Relaxed structures from a DFT study of the solute Al on the (111) surface of Rh (Fm-3m); unreconstructed, with the B step (close-packed, with a triangular microfacet), on the vicinal (332) surface with terraces 12.3 Å wide, one Al per 8.0 Å of step

They can include metastable forms, forms that only their symmetry keeps from distorting, and reference structures, such as a clean host or a free molecule. Many lattices were held, and may come from another functional.

A slab (1 Al and 80 Rh atoms), relaxed in PBEsol with the first 39 atoms held:
81
Lattice="8.0059 0 0 0 12.5169 0 0 0 24.5" pbc="T T F"
Rh 1.334 7.965 5.52
Rh 4.003 7.965 5.52
Rh 6.672 7.965 5.52
Rh 0 10.241 5.922
Rh 2.669 10.241 5.922
Rh 5.337 10.241 5.922
Rh 1.334 0 6.325
Rh 4.003 0 6.325
Rh 6.672 0 6.325
Rh 0 2.276 6.727
Rh 2.669 2.276 6.727
Rh 5.337 2.276 6.727
Rh 1.334 4.552 7.129
Rh 4.003 4.552 7.129
Rh 6.672 4.552 7.129
Rh 0 6.827 7.532
Rh 2.669 6.827 7.532
Rh 5.337 6.827 7.532
Rh 1.334 9.103 7.934
Rh 4.003 9.103 7.934
Rh 6.672 9.103 7.934
Rh 0 11.379 8.336
Rh 2.669 11.379 8.336
Rh 5.337 11.379 8.336
Rh 1.334 1.138 8.738
Rh 4.003 1.138 8.738
Rh 6.672 1.138 8.738
Rh 0 3.414 9.141
Rh 2.669 3.414 9.141
Rh 5.337 3.414 9.141
Rh 1.334 5.69 9.543
Rh 4.003 5.69 9.543
Rh 6.672 5.69 9.543
Rh 0 7.965 9.945
Rh 2.669 7.965 9.945
Rh 5.337 7.965 9.945
Rh 1.334 10.241 10.348
Rh 4.003 10.241 10.348
Rh 6.672 10.241 10.348
Rh 2.676 0.004 10.72
Rh 5.33 0.004 10.72
Rh 0 12.513 10.735
Rh 1.334 2.27 11.145
Rh 4.003 2.276 11.148
Rh 6.671 2.27 11.145
Rh 2.665 4.528 11.547
Rh 5.341 4.528 11.547
Rh 0 4.535 11.56
Rh 1.335 6.793 11.957
Rh 4.003 6.791 11.959
Rh 6.671 6.793 11.957
Rh 0 9.089 12.343
Rh 2.667 9.088 12.354
Rh 5.338 9.088 12.354
Rh 4.003 11.373 12.739
Rh 1.324 11.354 12.753
Rh 6.682 11.354 12.753
Rh 0 1.104 13.129
Rh 2.675 1.108 13.123
Rh 5.331 1.108 13.123
Rh 1.335 3.396 13.536
Rh 4.003 3.42 13.537
Rh 6.671 3.396 13.536
Rh 0 5.734 14.014
Rh 2.667 5.712 14.007
Rh 5.339 5.712 14.007
Rh 1.335 7.978 14.332
Rh 4.003 7.972 14.339
Rh 6.67 7.978 14.332
Rh 2.674 10.23 14.716
Rh 5.331 10.23 14.716
Al 0 10.234 14.781
Rh 1.332 0.009 15.117
Rh 6.674 0.009 15.117
Rh 4.003 12.506 15.106
Rh 0 2.239 15.504
Rh 2.665 2.245 15.502
Rh 5.341 2.245 15.502
Rh 4.003 4.437 15.867
Rh 1.332 4.462 15.854
Rh 6.674 4.462 15.854

A slab (1 Al and 80 Rh atoms), relaxed in PBEsol with the first 39 atoms held:
81
Lattice="8.0059 0 0 0 12.5169 0 0 0 24.5" pbc="T T F"
Rh 1.334 7.965 5.52
Rh 4.003 7.965 5.52
Rh 6.672 7.965 5.52
Rh 0 10.241 5.922
Rh 2.669 10.241 5.922
Rh 5.337 10.241 5.922
Rh 1.334 0 6.325
Rh 4.003 0 6.325
Rh 6.672 0 6.325
Rh 0 2.276 6.727
Rh 2.669 2.276 6.727
Rh 5.337 2.276 6.727
Rh 1.334 4.552 7.129
Rh 4.003 4.552 7.129
Rh 6.672 4.552 7.129
Rh 0 6.827 7.532
Rh 2.669 6.827 7.532
Rh 5.337 6.827 7.532
Rh 1.334 9.103 7.934
Rh 4.003 9.103 7.934
Rh 6.672 9.103 7.934
Rh 0 11.379 8.336
Rh 2.669 11.379 8.336
Rh 5.337 11.379 8.336
Rh 1.334 1.138 8.738
Rh 4.003 1.138 8.738
Rh 6.672 1.138 8.738
Rh 0 3.414 9.141
Rh 2.669 3.414 9.141
Rh 5.337 3.414 9.141
Rh 1.334 5.69 9.543
Rh 4.003 5.69 9.543
Rh 6.672 5.69 9.543
Rh 0 7.965 9.945
Rh 2.669 7.965 9.945
Rh 5.337 7.965 9.945
Rh 1.334 10.241 10.348
Rh 4.003 10.241 10.348
Rh 6.672 10.241 10.348
Rh 0 12.514 10.734
Rh 2.668 12.509 10.732
Rh 5.338 12.509 10.732
Rh 1.335 2.27 11.145
Rh 4.003 2.269 11.145
Rh 6.671 2.27 11.145
Rh 0 4.531 11.568
Rh 2.667 4.533 11.558
Rh 5.338 4.533 11.558
Rh 1.332 6.786 11.968
Rh 4.003 6.794 11.957
Rh 6.674 6.786 11.968
Rh 0 9.073 12.348
Rh 2.674 9.081 12.347
Rh 5.332 9.081 12.347
Rh 1.334 11.359 12.746
Rh 4.003 11.371 12.742
Rh 6.671 11.359 12.746
Rh 0 1.105 13.122
Rh 2.671 1.106 13.124
Rh 5.335 1.106 13.124
Rh 1.332 3.403 13.539
Rh 4.003 3.392 13.542
Rh 6.674 3.403 13.539
Al 0 5.731 14.039
Rh 2.68 5.715 14.01
Rh 5.326 5.715 14.01
Rh 1.327 7.991 14.336
Rh 4.003 7.968 14.326
Rh 6.679 7.991 14.336
Rh 0 10.234 14.716
Rh 2.67 10.244 14.718
Rh 5.336 10.244 14.718
Rh 1.337 0.008 15.111
Rh 6.669 0.008 15.111
Rh 4.003 12.498 15.108
Rh 0 2.241 15.494
Rh 2.668 2.245 15.499
Rh 5.338 2.245 15.499
Rh 1.307 4.47 15.853
Rh 4.003 4.464 15.854
Rh 6.699 4.47 15.853

A slab (1 Al and 80 Rh atoms), relaxed in PBEsol with the first 39 atoms held:
81
Lattice="8.0059 0 0 0 12.5169 0 0 0 24.5" pbc="T T F"
Rh 1.334 7.965 5.52
Rh 4.003 7.965 5.52
Rh 6.672 7.965 5.52
Rh 0 10.241 5.922
Rh 2.669 10.241 5.922
Rh 5.337 10.241 5.922
Rh 1.334 0 6.325
Rh 4.003 0 6.325
Rh 6.672 0 6.325
Rh 0 2.276 6.727
Rh 2.669 2.276 6.727
Rh 5.337 2.276 6.727
Rh 1.334 4.552 7.129
Rh 4.003 4.552 7.129
Rh 6.672 4.552 7.129
Rh 0 6.827 7.532
Rh 2.669 6.827 7.532
Rh 5.337 6.827 7.532
Rh 1.334 9.103 7.934
Rh 4.003 9.103 7.934
Rh 6.672 9.103 7.934
Rh 0 11.379 8.336
Rh 2.669 11.379 8.336
Rh 5.337 11.379 8.336
Rh 1.334 1.138 8.738
Rh 4.003 1.138 8.738
Rh 6.672 1.138 8.738
Rh 0 3.414 9.141
Rh 2.669 3.414 9.141
Rh 5.337 3.414 9.141
Rh 1.334 5.69 9.543
Rh 4.003 5.69 9.543
Rh 6.672 5.69 9.543
Rh 0 7.965 9.945
Rh 2.669 7.965 9.945
Rh 5.337 7.965 9.945
Rh 1.334 10.241 10.348
Rh 4.003 10.241 10.348
Rh 6.672 10.241 10.348
Rh 2.672 12.506 10.734
Rh 5.337 12.512 10.734
Rh 8.003 12.506 10.734
Rh 1.334 2.251 11.11
Rh 4.001 2.27 11.151
Rh 6.673 2.27 11.151
Rh 2.67 4.526 11.552
Rh 5.337 4.534 11.556
Rh 8.004 4.526 11.552
Rh 4.007 6.796 11.949
Rh 6.668 6.796 11.949
Rh 1.334 6.791 11.962
Rh 2.67 9.083 12.347
Rh 8.005 9.083 12.347
Rh 5.337 9.08 12.351
Rh 4.001 11.361 12.74
Rh 6.673 11.361 12.74
Rh 1.334 11.369 12.754
Rh 0.003 1.116 13.126
Rh 2.666 1.116 13.126
Rh 5.337 1.111 13.127
Rh 1.334 3.4 13.519
Rh 3.997 3.408 13.552
Rh 6.677 3.408 13.552
Rh 0.009 5.708 14.003
Rh 2.66 5.708 14.003
Rh 5.337 5.725 14.015
Rh 1.334 7.976 14.323
Rh 4.006 7.974 14.335
Rh 6.668 7.974 14.335
Rh 2.67 10.231 14.714
Rh 8.004 10.231 14.714
Rh 5.337 10.259 14.715
Rh 1.334 0.016 15.115
Rh 4.006 12.504 15.109
Rh 6.668 12.504 15.109
Rh 2.672 2.239 15.501
Rh 8.002 2.239 15.501
Rh 5.337 2.252 15.51
Al 1.334 4.452 15.845
Rh 3.996 4.461 15.875
Rh 6.678 4.461 15.875

A slab (1 Al and 81 Rh atoms), relaxed in PBEsol with the first 39 atoms held:
82
Lattice="8.0059 0 0 0 12.5169 0 0 0 24.5" pbc="T T F"
Rh 1.334 7.965 5.52
Rh 4.003 7.965 5.52
Rh 6.672 7.965 5.52
Rh 0 10.241 5.922
Rh 2.669 10.241 5.922
Rh 5.337 10.241 5.922
Rh 1.334 0 6.325
Rh 4.003 0 6.325
Rh 6.672 0 6.325
Rh 0 2.276 6.727
Rh 2.669 2.276 6.727
Rh 5.337 2.276 6.727
Rh 1.334 4.552 7.129
Rh 4.003 4.552 7.129
Rh 6.672 4.552 7.129
Rh 0 6.827 7.532
Rh 2.669 6.827 7.532
Rh 5.337 6.827 7.532
Rh 1.334 9.103 7.934
Rh 4.003 9.103 7.934
Rh 6.672 9.103 7.934
Rh 0 11.379 8.336
Rh 2.669 11.379 8.336
Rh 5.337 11.379 8.336
Rh 1.334 1.138 8.738
Rh 4.003 1.138 8.738
Rh 6.672 1.138 8.738
Rh 0 3.414 9.141
Rh 2.669 3.414 9.141
Rh 5.337 3.414 9.141
Rh 1.334 5.69 9.543
Rh 4.003 5.69 9.543
Rh 6.672 5.69 9.543
Rh 0 7.965 9.945
Rh 2.669 7.965 9.945
Rh 5.337 7.965 9.945
Rh 1.334 10.241 10.348
Rh 4.003 10.241 10.348
Rh 6.672 10.241 10.348
Rh 2.669 12.505 10.735
Rh 5.338 12.507 10.736
Rh 8.005 12.507 10.736
Rh 1.332 2.262 11.14
Rh 4.005 2.262 11.14
Rh 6.672 2.269 11.146
Rh 2.669 4.512 11.521
Rh 0 4.532 11.56
Rh 5.337 4.532 11.56
Rh 1.331 6.797 11.959
Rh 4.006 6.797 11.959
Rh 6.672 6.795 11.955
Rh 0.001 9.085 12.341
Rh 5.336 9.085 12.341
Rh 2.669 9.076 12.364
Rh 1.338 11.362 12.756
Rh 3.999 11.362 12.756
Rh 6.672 11.353 12.756
Rh 0 1.111 13.129
Rh 2.669 1.117 13.131
Rh 5.338 1.111 13.129
Rh 1.332 3.399 13.538
Rh 4.005 3.399 13.538
Rh 6.672 3.394 13.542
Rh 2.669 5.664 13.915
Rh 5.353 5.723 14.015
Rh 7.99 5.723 14.015
Rh 6.672 7.98 14.328
Rh 1.324 7.983 14.396
Rh 4.013 7.983 14.396
Rh 0.001 10.242 14.719
Rh 2.669 10.246 14.735
Rh 5.337 10.242 14.719
Rh 1.336 0.014 15.117
Rh 4.002 0.014 15.117
Rh 6.672 0 15.116
Rh 5.341 2.246 15.508
Rh 8.002 2.246 15.508
Rh 2.669 2.274 15.512
Rh 1.324 4.496 15.895
Rh 4.014 4.496 15.895
Rh 6.672 4.46 15.863
Al 2.669 6.687 16.12

A slab (1 Al and 81 Rh atoms), relaxed in PBEsol with the first 39 atoms held:
82
Lattice="8.0059 0 0 0 12.5169 0 0 0 24.5" pbc="T T F"
Rh 1.334 7.965 5.52
Rh 4.003 7.965 5.52
Rh 6.672 7.965 5.52
Rh 0 10.241 5.922
Rh 2.669 10.241 5.922
Rh 5.337 10.241 5.922
Rh 1.334 0 6.325
Rh 4.003 0 6.325
Rh 6.672 0 6.325
Rh 0 2.276 6.727
Rh 2.669 2.276 6.727
Rh 5.337 2.276 6.727
Rh 1.334 4.552 7.129
Rh 4.003 4.552 7.129
Rh 6.672 4.552 7.129
Rh 0 6.827 7.532
Rh 2.669 6.827 7.532
Rh 5.337 6.827 7.532
Rh 1.334 9.103 7.934
Rh 4.003 9.103 7.934
Rh 6.672 9.103 7.934
Rh 0 11.379 8.336
Rh 2.669 11.379 8.336
Rh 5.337 11.379 8.336
Rh 1.334 1.138 8.738
Rh 4.003 1.138 8.738
Rh 6.672 1.138 8.738
Rh 0 3.414 9.141
Rh 2.669 3.414 9.141
Rh 5.337 3.414 9.141
Rh 1.334 5.69 9.543
Rh 4.003 5.69 9.543
Rh 6.672 5.69 9.543
Rh 0 7.965 9.945
Rh 2.669 7.965 9.945
Rh 5.337 7.965 9.945
Rh 1.334 10.241 10.348
Rh 4.003 10.241 10.348
Rh 6.672 10.241 10.348
Rh 5.337 0 10.726
Rh 2.671 12.511 10.736
Rh 8.003 12.511 10.736
Rh 1.334 2.267 11.148
Rh 4.008 2.272 11.145
Rh 6.666 2.272 11.145
Rh 0 4.527 11.553
Rh 2.668 4.527 11.553
Rh 5.337 4.528 11.552
Rh 1.334 6.793 11.965
Rh 4.004 6.788 11.958
Rh 6.671 6.788 11.958
Rh 0.008 9.082 12.347
Rh 2.661 9.082 12.347
Rh 5.337 9.084 12.346
Rh 4 11.365 12.749
Rh 6.675 11.365 12.749
Rh 1.334 11.358 12.766
Rh 2.671 1.102 13.127
Rh 5.337 1.103 13.139
Rh 8.004 1.102 13.127
Rh 1.334 3.395 13.538
Rh 4.003 3.397 13.538
Rh 6.672 3.397 13.538
Rh 2.671 5.709 14.007
Rh 5.337 5.709 14.004
Rh 8.004 5.709 14.007
Rh 4.006 7.949 14.327
Rh 6.669 7.949 14.327
Rh 1.334 7.956 14.333
Rh 2.739 10.191 14.74
Rh 5.337 10.229 14.719
Rh 7.935 10.191 14.74
Rh 4.009 0.008 15.122
Rh 6.665 0.008 15.122
Rh 1.334 0.075 15.156
Rh 2.68 2.264 15.509
Rh 5.337 2.258 15.507
Rh 7.995 2.264 15.509
Rh 1.334 4.469 15.859
Rh 4.005 4.47 15.862
Rh 6.67 4.47 15.862
Al 1.334 10.686 16.63

A slab (1 Al and 81 Rh atoms), relaxed in PBEsol with the first 39 atoms held:
82
Lattice="8.0059 0 0 0 12.5169 0 0 0 24.5" pbc="T T F"
Rh 1.334 7.965 5.52
Rh 4.003 7.965 5.52
Rh 6.672 7.965 5.52
Rh 0 10.241 5.922
Rh 2.669 10.241 5.922
Rh 5.337 10.241 5.922
Rh 1.334 0 6.325
Rh 4.003 0 6.325
Rh 6.672 0 6.325
Rh 0 2.276 6.727
Rh 2.669 2.276 6.727
Rh 5.337 2.276 6.727
Rh 1.334 4.552 7.129
Rh 4.003 4.552 7.129
Rh 6.672 4.552 7.129
Rh 0 6.827 7.532
Rh 2.669 6.827 7.532
Rh 5.337 6.827 7.532
Rh 1.334 9.103 7.934
Rh 4.003 9.103 7.934
Rh 6.672 9.103 7.934
Rh 0 11.379 8.336
Rh 2.669 11.379 8.336
Rh 5.337 11.379 8.336
Rh 1.334 1.138 8.738
Rh 4.003 1.138 8.738
Rh 6.672 1.138 8.738
Rh 0 3.414 9.141
Rh 2.669 3.414 9.141
Rh 5.337 3.414 9.141
Rh 1.334 5.69 9.543
Rh 4.003 5.69 9.543
Rh 6.672 5.69 9.543
Rh 0 7.965 9.945
Rh 2.669 7.965 9.945
Rh 5.337 7.965 9.945
Rh 1.334 10.241 10.348
Rh 4.003 10.241 10.348
Rh 6.672 10.241 10.348
Rh 0 12.508 10.745
Rh 2.673 12.512 10.731
Rh 5.333 12.512 10.731
Rh 1.337 2.273 11.145
Rh 4.003 2.276 11.137
Rh 6.669 2.273 11.145
Rh 0 4.528 11.554
Rh 2.668 4.528 11.554
Rh 5.338 4.528 11.554
Rh 1.336 6.789 11.959
Rh 4.003 6.787 11.956
Rh 6.67 6.789 11.959
Rh 0 9.08 12.331
Rh 2.666 9.087 12.35
Rh 5.34 9.087 12.35
Rh 1.333 11.366 12.756
Rh 4.003 11.362 12.758
Rh 6.673 11.366 12.756
Rh 0 1.102 13.132
Rh 2.673 1.116 13.116
Rh 5.333 1.116 13.116
Rh 1.331 3.392 13.542
Rh 4.003 3.399 13.539
Rh 6.675 3.392 13.542
Rh 0 5.714 14.011
Rh 2.669 5.713 14.007
Rh 5.337 5.713 14.007
Rh 1.338 7.963 14.324
Rh 4.003 7.963 14.325
Rh 6.668 7.963 14.324
Rh 0 10.186 14.746
Rh 2.677 10.223 14.725
Rh 5.329 10.223 14.725
Rh 4.003 0.007 15.11
Rh 1.37 0.016 15.161
Rh 6.635 0.016 15.161
Rh 0 2.26 15.521
Rh 2.672 2.257 15.502
Rh 5.334 2.257 15.502
Rh 1.335 4.467 15.861
Rh 4.003 4.469 15.862
Rh 6.671 4.467 15.861
Al 0 11.436 16.824
